Simulation summary

r2SCAN+rVV10 with HSE06 band edges gives Si vacancy in Ag2CdSiTe4 in I-42m (remark: further charges may be stable) an unpaired-spin count for q = +2 of 0.00 and an unpaired-spin count for q = -3 of 1.

r²SCAN gives the (010) surface of CaLaBiFeO6 in Pc (ending in O over O and CaO) a direction-averaged surface stress (tensile positive) of 0.9 N/m.

r2SCAN with HSE06 band edges predicts that Li2TaNbO6 in R3 (remark: only lower bounds) has a p-type limit of EF − EV of 2.16 eV and an n-type doping limit below the CBM of 0.55 eV.

r2SCAN with HSE06 band edges gives a native Ti interstitial (Ti(i)) in alpha-bismuth tetratitanate (in the growth limit that most favours this defect) (remark: further charges may be stable) a midgap formation energy of -0.07 eV.

r²SCAN predicts that Si at infinite dilution in Ce3In in Pm-3m (remark: it replaces In) has an enthalpy of solution at saturation of 0.23 eV, a relaxation volume ΔV_rel of -19.9 Å³ per solute atom and a μ_solute of -0.1 μB.

r²SCAN predicts that MnAl2(010) in Cmcm (Al-terminated, with Mn beneath) has an outward relaxation of surface Al atoms relative to the slab center of 0.12 Å.

HSE predicts that P on Ge's site next to Si on Ge's site in alpha-quartz GeO2 in P3121 (remark: P_Ge–Si_Ge(-1) has rearranged away from the named sites; the host may rearrange around P_Ge–Si_Ge(-1)) has a (+1/−1) charge transition level above the VBM of 5.31 eV and a (+1/−1) charge transition level below the CBM of 0.16 eV.

r2SCAN+U gives MgV2O5 in Cmcm an energy above the convex hull of 20 meV/atom and a calculated density of 3.39 g/cm3.